Computed values

With r2SCAN meta-GGA, we obtain for monoclinic Sc₂Te₃ (P2₁/m, monoclinic) an electron effective mass of 0.64 m_e.
Calculations on monoclinic MgTlI₃ (P2₁/m, monoclinic) with DFT-LDA yield an electron effective mass of 0.40 m_e.
With SCAN, we obtain for MgHfIrAl (F-43m) an electron effective mass of 1.15 m_e.
With DFT (PBEsol), we obtain for tetragonal PbCdSe₂ (P4̄m2, tetragonal) an electron effective mass of 0.68 m_e.
With DFT-LDA, we obtain for K3H2F (Immm) an electron effective mass of 0.65 m_e.
Calculations on rhombohedral ordered Mg₀.₄Cd₀.₆S₀.₆Se₀.₄ (R3m, rhombohedral) with r2SCAN meta-GGA yield an electron effective mass of 0.19 m_e.
Calculations on CsKRb2Br4F4 (Amm2) with r2SCAN+D4 yield an electron effective mass of 1.40 m_e.
With TM, we obtain for cubic LiYRhBi (F4̄3m, cubic) an electron effective mass of 0.92 m_e.